Ru substituting for Al at the Σ5 (310)[001] symmetric tilt grain boundary in CsCl-type RuAl, one antisite atom per 0.84 nm²; RPBE (remark: not checked against measurements); Rice-Wang change in the work of separation per antisite atom (negative if embrittling) (antisite atom left where the cleavage finds it) 1.07 eV